First-principles data

Q: What does HSE give for Ga substituting for Sn (8-fold site) in Rh5Sn3 [Cmmm] (1 in 12)?
A: The DOS near E$_F$ (about ±0.4 eV) is 0.366 states/eV per atom.

Q: What does mBEEF give for W substituting for Sc (next to 8 Sc and 4 Y) in Y2Sc3 [I4/mmm] (1 in 15)?
A: The DOS near E$_F$ (about ±0.4 eV) is 1.558 states/eV per atom.

Q: What does HSEsol give for Al on the Ge site (AlGe) in Ca3 Ge2 In3 Pd1 [P31m, #157] (sublattice concentration 1/6)?
A: The DOS near E$_F$ (about ±0.4 eV) is 0.304 states/eV per atom.

Task: estimate the optPBE-vdW result for hexagonal niobium diboride.
Answer: DOS near E$_F$ (about ±0.4 eV) 0.347 states/eV per atom

Q: What does r2SCAN+SOC give for a neutral Au-on-La antisite (AuLa) in Al4 Au3 La2 Pt1 [P$\bar{4}$m2, #115] (supercell size: 30 atoms)?
A: The DOS near E$_F$ (about ±0.4 eV) is 0.474 states/eV per atom.

Q: What does r²SCAN give for Ga3 Ni1 Pt4 Y2 [C222, #21]?
A: The DOS near E$_F$ (about ±0.4 eV) is 0.513 states/eV per atom.

Task: estimate the HSE result for a neutral Mo-on-Ni antisite (MoNi) (site 3 of 3) in Mo1 Ni7 [P$\bar{6}$m2, #187] (supercell size: 24 atoms).
Answer: DOS near E$_F$ (about ±0.4 eV) 0.675 states/eV per atom

Task: estimate the LDA result for Au substituting for Co in Na2CoSe2 [Ibam] (1 in 6) (remark: not the ground state).
Answer: DOS near E$_F$ (about ±0.4 eV) 0.719 states/eV per atom, spin polarisation of the electronic states near the Fermi level -40.13 %, total magnetization of the cell 14.12 μB and largest on-site spin moment 2.039 μB

Task: estimate the optPBE-vdW result for Hf substituting for Y in YPdZn [P31m] (1 in 9).
Answer: DOS near E$_F$ (about ±0.4 eV) 0.687 states/eV per atom

Task: estimate the HSE result for a neutral Mo-on-W antisite (MoW) in Mo1 Ru6 W1 [P$\bar{3}$m1, #164] (supercell size: 48 atoms).
Answer: DOS near E$_F$ (about ±0.4 eV) 0.836 states/eV per atom

Q: What does optB88-vdW give for a neutral As vacancy (VAs) (site 2 of 2) in As5 Ge1 Sc8 [I$\bar{4}$, #82] (supercell size: 28 atoms)?
A: The DOS near E$_F$ (about ±0.4 eV) is 0.986 states/eV per atom.

Q: What does HSE give for Hf substituting for Zr in ZrPt6Sn [P4/mmm] (1 in 4)?
A: The DOS near E$_F$ (about ±0.4 eV) is 0.223 states/eV per atom.

Q: What does r2SCAN+SOC give for In1 Sr2 Zn6 [P$\bar{3}$m1, #164]?
A: The DOS near E$_F$ (about ±0.4 eV) is 0.414 states/eV per atom.

Task: estimate the r²SCAN result for Si on the Al site (SiAl) (site 2 of 6) in Ag1 Al6 Cu3 [P3m1, #156] (sublattice concentration 1/18).
Answer: DOS near E$_F$ (about ±0.4 eV) 0.263 states/eV per atom

Q: What does r²SCAN give for Ga2 Ge1 Sn5 Ti4 [Cm, #8]?
A: The DOS near E$_F$ (about ±0.4 eV) is 0.411 states/eV per atom and the enthalpy of mixing ΔH$_{mix}$ from the Amm2 end members Ti$_2$GaGe$_3$ and Ti$_2$GaSn$_3$ is 21.90 meV per atom.

Task: estimate the r²SCAN result for Hf1 Mo8 Ti1 V2 [Pmm2, #25].
Answer: DOS near E$_F$ (about ±0.4 eV) 0.891 states/eV per atom and enthalpy of mixing ΔH$_{mix}$ from the P$\bar{4}$m2 end members TiV$_3$Mo$_8$ and Hf$_3$TiMo$_8$ 11.22 meV per atom

Q: What does MS0 give for W on the Ti site (WTi) in Cr2 Ti1 [Fd$\bar{3}$m, #227] (sublattice concentration 1/8)?
A: The DOS near E$_F$ (about ±0.4 eV) is 0.597 states/eV per atom.

Q: What does GGA-PBEsol give for a neutral Zr vacancy (VZr) (14-fold site) in N1 Sc1 Zr4 [P$\bar{1}$, #2] (supercell size: 36 atoms)?
A: The DOS near E$_F$ (about ±0.4 eV) is 1.027 states/eV per atom.

Task: estimate the HSE result for a neutral Y vacancy (VY) in Mg8 Y1 Zn4 [C2/m, #12] (supercell size: 52 atoms).
Answer: DOS near E$_F$ (about ±0.4 eV) 0.305 states/eV per atom

Q: What does GGA-PBEsol give for Ni substituting for Co in Fe2Co [P-3m1] (1 in 9)?
A: The DOS near E$_F$ (about ±0.4 eV) is 0.887 states/eV per atom, the spin polarisation of the electronic states near the Fermi level is -34.74 %, the total magnetization of the cell is 60.6 μB and the largest on-site spin moment is 2.574 μB.

Task: estimate the GGA-PBEsol result for Fe on the W site (FeW) in D019 WIr$_3$ (sublattice concentration 1/6).
Answer: DOS near E$_F$ (about ±0.4 eV) 0.558 states/eV per atom, spin polarisation of the electronic states near the Fermi level 1.84 %, total magnetization of the cell 4.314 μB and largest on-site spin moment 3.075 μB

Task: estimate the GGA-PBEsol result for Sc on the Ca site (ScCa) in Ca1 Cd2 La1 [Fm$\bar{3}$m, #225] (x_Sc = 12.5%).
Answer: DOS near E$_F$ (about ±0.4 eV) 0.761 states/eV per atom

Task: estimate the MS-PBEl result for a neutral P-on-Ge antisite (PGe) in Cu2 Ge1 P2 Si1 Zr2 [P$\bar{4}$m2, #115] (supercell size: 32 atoms).
Answer: DOS near E$_F$ (about ±0.4 eV) 0.212 states/eV per atom

Task: estimate the WC result for Ni3 Pt1 Si2 [P4mm, #99].
Answer: DOS near E$_F$ (about ±0.4 eV) 0.248 states/eV per atom